RuNi2Si6(001) (Immm) (17.4 Å thick) was studied in GGA-PBEsol, where its work function equals 5.1 eV.
Within GGA-PBEsol, a slab model of the (10-11) surface of LaGa2 (~9 Å thick, outermost Ga replaced by Li) is found to have a work function of 2.2 eV.
Within DFT-LDA, a two-dimensional structure of YNbSe4 (P2/m) (2-layer stack) is found to have a work function of 6.0 eV.
ZrN(10-10) (P6_3/mmc) (8.2 Å thick) was studied in GGA-PBEsol, where its work function equals 3.4 eV. When ZrN (Fm-3m) is measured, the work function is 3.9 eV.